First-principles data

* OH-terminated monoclinic HfO$_2$($\bar{1}$11) (2.3 terminal and 2.3 bridging OH nm⁻²), reaction O-H* + HfCl4 → O-HfCl3* + HCl at a full inhibitor layer of butanethiol (bound by BuSH + OH* → C4H9S* + H2O; 3.8 per nm²), less one molecule per cell,, 1.31 nm² supercell, gas pressure 10 Pa: transition-state theory on r2SCAN+rVV10 (remark: not checked against measurements; from a constrained structure, not a true saddle; with estimated vibrations) Arrhenius activation energy of the reaction from the adsorbed state at 250 °C 0.69 eV, log10(ν / s⁻¹) of the reaction out of the adsorbed state at 250 °C 13.1, log10 of the surface reaction rate constant relative to the adsorbed state, k in s⁻¹, T = 250 °C 6.4, log10(k$_{rev}$/s⁻¹) at 250 °C 12.7, log10 of the reaction probability per surface collision at 250 °C 0.0
* Si(100)-(2×1), with one H on each dimer atom, carrying the product of Si-H* + MoCp2H2 → Si-MoH2(C5H5)* + CpH, reaction MoH2(C5H5)* + H2 → MoH3* + CpH, 1.18 nm² supercell, gas pressure 10 Pa: transition-state theory on rev-vdW-DF2//r2SCAN+rVV10 (remark: not checked against measurements; a barrierless path may exist; a higher saddle may lie on the way; the precursor's own reaction is doubtful; the saddle covers only part of the step) Arrhenius activation energy of the reaction from the adsorbed state at 250 °C 1.40 eV, log10 of the surface reaction rate constant relative to the adsorbed state, k in s⁻¹, T = 250 °C -5.1, log10(k$_{rev}$/s⁻¹) at 250 °C 2.4, log10 of the site-normalized forward reaction rate in s⁻¹ at 250 °C, treating the reaction as irreversible -11.4
* amorphous MoO$_3$ with an OH density of 4.1 nm⁻², as a model of native Mo oxide, reaction Mo(PhEt)2 → Mo(PhEt)* + PhEt (Mo(PhEt)2 = bis(ethylbenzene)molybdenum), 1.46 nm² supercell, gas pressure 10 Pa: transition-state theory on optB88-vdW//r2SCAN+rVV10 (remark: r2SCAN+rVV10 missed its lab check on sticking probabilities; a lower path may exist; an upper limit; from a constrained structure, not a true saddle; one patch of a glass that a learned potential made; with estimated vibrations) Arrhenius activation energy of the reaction from the adsorbed state at 250 °C 0.82 eV, log10 of the surface reaction rate constant relative to the adsorbed state, k in s⁻¹, T = 250 °C 4.7, log10 of the reaction probability per surface collision at 250 °C 0.0
* pristine Cu(111), reaction [C4H3S]* + Ru(tmm)(CO)3 → [C4H3S]Ru(tmm)(CO)2* + CO (Ru(tmm)(CO)3 = tricarbonyl(trimethylenemethane)ruthenium) at a full inhibitor layer of thiophene (bound by thiophene → C4H3S* + ½ H2; 4.7 per nm²), 1.48 nm² supercell, gas pressure 10 Pa: transition-state theory on r2SCAN+rVV10 (remark: not checked against measurements; a higher saddle may lie on the way; from a constrained structure, not a true saddle; other bonds change too; the constraint may raise the top; with estimated vibrations) Arrhenius activation energy of the reaction from the adsorbed state at 250 °C 2.25 eV, log10(ν / s⁻¹) of the reaction out of the adsorbed state at 250 °C 12.6, log10 of the surface reaction rate constant relative to the adsorbed state, k in s⁻¹, T = 250 °C -9.1, log10 of the reaction probability per surface collision at 250 °C -22.0
* clean tetragonal W$_2$N(001) with a β-Mo$_2$N-type structure, reaction Ru(EtCp)2 → C14H17Ru* + H* (by C-H scission, on the surface's metal atoms; Ru(EtCp)2 = bis(ethylcyclopentadienyl)ruthenium) at a full inhibitor layer of (dimethylamino)trimethylsilane (bound by SiMe3(NMe2) → SiC5H14N* + ½ H2; 2.0 per nm²), less one molecule per cell,, 1.46 nm² supercell, gas pressure 10 Pa: transition-state theory on rev-vdW-DF2//r2SCAN+rVV10 (remark: not checked against measurements; an unconfirmed saddle; its electronic state is in doubt; the slab has a lower form; with estimated vibrations) Arrhenius activation energy of the reaction from the adsorbed state at 250 °C 0.53 eV, log10 of the surface reaction rate constant relative to the adsorbed state, k in s⁻¹, T = 250 °C 8.0, log10(k$_{rev}$/s⁻¹) at 250 °C 1.3, log10 of the reaction probability per surface collision at 250 °C -2.0
* methylated amorphous SiO$_2$ with 2.8 × 10¹⁴ Si-CH$_3$/cm² and 1.4 × 10¹⁴ OH/cm² (SiOCH model), reaction O-H* + Cu(hfac)2 → O-Cu(hfac)* + Hhfac (Cu(hfac)2 = bis(hexafluoroacetylacetonato)copper), 2.90 nm² supercell, gas pressure 10 Pa: transition-state theory on optB88-vdW//r2SCAN+rVV10 (remark: r2SCAN+rVV10 missed its lab check on sticking probabilities; one patch of a glass that a learned potential made; the slab may have a lower form) Arrhenius activation energy of the reaction from the adsorbed state at 250 °C 1.26 eV, log10 of the surface reaction rate constant relative to the adsorbed state, k in s⁻¹, T = 250 °C 0.6, log10 of the reaction probability per surface collision at 250 °C -4.8
* bare W(110), reaction HfCl4 → HfCl3* + Cl* at a full inhibitor layer of (tert-butyl)(dimethylamino)dimethylsilane (bound by SiMe2(tBu)(NMe2) → SiC8H20N* + ½ H2; 2.0 per nm²), 1.48 nm² cell, gas at 10 Pa: transition-state theory on rev-vdW-DF2//r2SCAN+rVV10 (remark: not checked against measurements; from a constrained structure, not a true saddle; the inhibitors move aside, over an unknown barrier; the top may be a constrained point on the way into the layer; with estimated vibrations) Arrhenius activation energy of the reaction from the adsorbed state at 250 °C 1.74 eV, log10 of the surface reaction rate constant relative to the adsorbed state, k in s⁻¹, T = 250 °C -4.7, log10(k$_{rev}$/s⁻¹) at 250 °C -6.2, log10 of the reaction probability per surface collision at 250 °C -18.0
* TiN(111) capped by 1 ML O in the next-layer N positions, with one in three O bearing H, reaction O-H* + Ru(acac)2(CO)2 → O-Ru(acac)(CO)2* + Hacac (Ru(acac)2(CO)2 = bis(acetylacetonato)dicarbonylruthenium), 1.62 nm² supercell, gas pressure 10 Pa: transition-state theory on r2SCAN+rVV10 (remark: this method missed its lab check on sticking probabilities; from a constrained structure, not a true saddle; its electronic state is in doubt; with estimated vibrations) Arrhenius activation energy of the reaction from the adsorbed state at 250 °C 0.77 eV, log10(ν / s⁻¹) of the reaction out of the adsorbed state at 250 °C 11.1, log10 of the surface reaction rate constant relative to the adsorbed state, k in s⁻¹, T = 250 °C 3.7, log10 of the reaction probability per surface collision at 250 °C -8.3
* amorphous Al2O3 with 7.2 OH per nm², reaction C10H23OSi* + H2 → C10H24OSi + H* at a full inhibitor layer of (dimethylamino)dimethyl(octyl)silane (bound by SiMe2(nOct)(NMe2) + H* → SiC10H23* + C2H7N; 2.7 per nm²), 1.11 nm² cell, gas at 10 Pa: transition-state theory on r2SCAN+rVV10 (remark: this method missed its lab check on layers' densities and losses; crowded by its periodic images; includes a surface proton's move; one patch of a glass that a learned potential made; the slab has a lower form) Arrhenius activation energy of the reaction from the adsorbed state at 250 °C 1.77 eV, log10(ν / s⁻¹) of the reaction out of the adsorbed state at 250 °C 11.5, log10 of the surface reaction rate constant relative to the adsorbed state, k in s⁻¹, T = 250 °C -5.6
* pristine Mo(110), reaction [C6H5N]H* + AlCl3 → [C6H5N]AlCl2* + HCl at a full inhibitor layer of aniline (bound by aniline → C6H6N* + ½ H2; 2.6 per nm²), 1.54 nm² supercell, gas pressure 10 Pa: transition-state theory on r2SCAN+rVV10 (remark: not checked against measurements; from a constrained structure, not a true saddle; the products lie above the transition state; with estimated vibrations) Arrhenius activation energy of the reaction from the adsorbed state at 250 °C 2.08 eV, log10(ν / s⁻¹) of the reaction out of the adsorbed state at 250 °C 13.1, log10 of the surface reaction rate constant relative to the adsorbed state, k in s⁻¹, T = 250 °C -7.0, log10 of the reaction probability per surface collision at 250 °C -8.1
* pristine Ru(0001), reaction Hf(NMe2)4 → Hf(NMe2)3* + NMe2* (Hf(NMe2)4 = tetrakis(dimethylamido)hafnium) at a full inhibitor layer of octylphosphonic acid (bound by OctPO3H2 → PC8H18O3* + ½ H2; 5.7 per nm²), 1.57 nm² supercell, gas pressure 10 Pa: transition-state theory on rev-vdW-DF2//r2SCAN+rVV10 (remark: not checked against measurements; a structure isn't fully relaxed; a surface atom is drawn up, over an unknown barrier; from a constrained structure, not a true saddle; with estimated vibrations) Arrhenius activation energy of the reaction from the adsorbed state at 250 °C 7.26 eV, log10 of the surface reaction rate constant relative to the adsorbed state, k in s⁻¹, T = 250 °C -61.3, log10 of the reaction probability per surface collision at 250 °C -76.5
* bare Rh(111), reaction SiMe3(NMe2) → C5H14NSi* + H* (by C-H scission; SiMe3(NMe2) = (dimethylamino)trimethylsilane), 0.99 nm² cell, gas at 10 Pa: transition-state theory on optB88-vdW//r2SCAN+rVV10 (remark: r2SCAN+rVV10 missed its lab check on sticking probabilities; its electronic state is in doubt; r2SCAN+rVV10's magnetism here may be an artefact; with estimated vibrations) Arrhenius activation energy of the reaction from the adsorbed state at 250 °C 0.41 eV, log10 of the surface reaction rate constant relative to the adsorbed state, k in s⁻¹, T = 250 °C 8.5, log10(k$_{rev}$/s⁻¹) at 250 °C 4.8, log10 of the reaction probability per surface collision at 250 °C 0.0
* bare cubic TaN(100), distorted, reaction pyridine → C5H4N* + H* (by C-H scission, on the surface's metal atoms), 1.54 nm² supercell, gas pressure 10 Pa: transition-state theory on rev-vdW-DF2//r2SCAN+rVV10 (remark: this method missed its lab check on sticking probabilities; a structure isn't fully relaxed; its electronic state is in doubt; the ideal slab's distortion is peculiar to this cell) Arrhenius activation energy of the reaction from the adsorbed state at 250 °C 1.20 eV, log10 of the surface reaction rate constant relative to the adsorbed state, k in s⁻¹, T = 250 °C 2.6, log10(k$_{rev}$/s⁻¹) at 250 °C 0.2, log10 of the reaction probability per surface collision at 250 °C 0.0
* OH-covered wurtzite CoO(0001) (5.7 bridging OH/nm²) as a model for the native oxide on Co, reaction [C2H3O2]* + MoCl5 → Cl* + [C2H3O2]MoCl4* at a full inhibitor layer of acetic acid (bound by AcOH + OH* → C2H3O2* + H2O; 5.7 per nm²), 1.40 nm² supercell, gas pressure 10 Pa: transition-state theory on optB88-vdW//r2SCAN+rVV10 (remark: not checked against measurements; from a constrained structure, not a true saddle; its electronic state is in doubt; the adsorbed precursor is ionized, so this holds only at about one per cell; the top may be a constrained point on the way into the layer; this method nearly closes the oxide's gap; with estimated vibrations) Arrhenius activation energy of the reaction from the adsorbed state at 400 °C 1.32 eV, log10 of the surface reaction rate constant relative to the adsorbed state, k in s⁻¹, T = 400 °C 2.2, log10 of the site-normalized forward reaction rate in s⁻¹ at 400 °C, treating the reaction as irreversible -3.0
* rutile SnO$_2$(110) terminated by 4.7 terminal and 4.7 bridging OH groups per nm², reaction O-H* + Ru(tmm)(CO)3 → O-Ru(CO)3(tmm·H)* (Ru(tmm)(CO)3 = tricarbonyl(trimethylenemethane)ruthenium) at a full inhibitor layer of (dimethylamino)trimethylsilane (bound by SiMe3(NMe2) + H* → SiC3H9* + C2H7N; 2.3 per nm²), less one molecule per cell,, 1.29 nm² supercell, gas pressure 10 Pa: transition-state theory on rev-vdW-DF2//r2SCAN+rVV10 (remark: not checked against measurements; sensitive to the slab's thickness; with estimated vibrations) Arrhenius activation energy of the reaction from the adsorbed state at 250 °C 1.26 eV, log10 of the surface reaction rate constant relative to the adsorbed state, k in s⁻¹, T = 250 °C 0.6, log10(k$_{rev}$/s⁻¹) at 250 °C 3.2, log10 of the site-normalized forward reaction rate in s⁻¹ at 250 °C, treating the reaction as irreversible -8.2
* non-crystalline InGaZnO$_4$ with 6.9 surface OH groups per square nanometer, reaction O-H* + MoOCl4 → O-MoOCl3* + HCl, 1.16 nm² supercell, gas pressure 10 Pa: transition-state theory on HSE06-D3(BJ)//r2SCAN+rVV10 (remark: r2SCAN+rVV10 missed its lab check on sticking probabilities; a higher saddle may lie on the way; an unconfirmed saddle; from a constrained structure, not a true saddle; includes a rearrangement of the surface; one patch of a glass that a learned potential made; the adsorbed molecule has a nearly broken bond; the slab has a lower form; with estimated vibrations) Arrhenius activation energy of the reaction from the adsorbed state at 250 °C 1.72 eV, log10 of the surface reaction rate constant relative to the adsorbed state, k in s⁻¹, T = 250 °C -3.0